With HSE06, we obtain for monoclinic Ba$_{4}$Sn$_{2}$Bi$_{5}$ (#10) a N(E) within ~0.4 eV of E$_{F}$ of 0.379 states/eV per atom.
With PBEsol, we obtain for Mg2CdHgZn2Te6 (C2) a compression modulus of 42 GPa.
With r2SCAN+SOC, we obtain for a neutral carbon interstitial defect in tetragonal Au$_{3}$In$_{4}$Sn$_{2}$ (#119) (periodic cell with 45 atoms) a N(E) within ~0.4 eV of E$_{F}$ of 0.333 states/eV per atom.
With TM, we obtain for the orthorhombic MgCd$_{2}$STe$_{2}$(010) surface (#44) (slab thickness = 6.6 Å) an ionization energy of 5.61 eV.
With LDA, we obtain for the monoclinic Mo$_{3}$IrPt$_{2}$(100) surface (#10) (slab thickness = 14.6 Å) a vacuum work function of 5.16 eV.
Calculations on monoclinic BaAgCrTe$_{3}$ (#11) with r²SCAN yield a maximum site-projected spin moment of 3.387 μ_B.
Calculations on monoclinic HAlSeO$_{5}$ (#15) with PBEsol yield an E$_{f}$ of -1.53 eV atom⁻¹.
Calculations on monoclinic WTiSiGe$_{3}$ (#5) with revTPSS yield a N(E) within ~0.4 eV of E$_{F}$ of 0.439 states/eV per atom.
Calculations on a neutral Au vacancy in SbAuF6 (P-1) (32-atom cell) with PBEsol yield a maximum site-projected spin moment of 0.213 μ_B.
Calculations on the monoclinic InAlTe$_{3}$(010) surface (#9) (slab thickness = 6.4 Å) with N12-SX yield an electron affinity χ of 3.92 eV.
Calculations on a neutral Al vacancy (site 5 of 9) in Pt4NiCuAl9 (P1) (45-atom cell) with r²SCAN yield an average outward displacement of the defect's nearest neighbors of -0.014 Å and a maximum atomic displacement in the host lattice of 0.050 Å.
Calculations on the rhombohedral TaNb$_{2}$WC$_{4}$(11$\bar{2}$0) surface (#160) (slab thickness = 6.3 Å) with rev-vdW-DF2 yield a vacuum work function of 4.45 eV.
With r²SCAN, we obtain for the tetragonal Zr$_{2}$Ag$_{3}$(110) surface (#139) (slab thickness = 9.5 Å) a N(E) within ~0.2 eV of E$_{F}$ of 0.739 states/eV per atom.
With r²SCAN, we obtain for tetragonal Sc$_{4}$PdGa$_{3}$ (#123) a N(E) within ~0.4 eV of E$_{F}$ of 0.517 states/eV per atom.
With HSE06+D3, we obtain for a 2D sheet of orthorhombic bismuth telluride (#62) (1 monolayer) an ionization energy of 5.60 eV. As measured, Bi2Te3 (R-3m) has an ionisation energy of 5.3 eV (photoemission threshold).
Calculations on a neutral germanium monovacancy (site 2 of 3) in monoclinic BaGe$_{6}$ (#11) (28-atom supercell, Ba-rich conditions) with PBEsol yield a defect formation enthalpy ΔH$_{f}$ of 0.33 eV.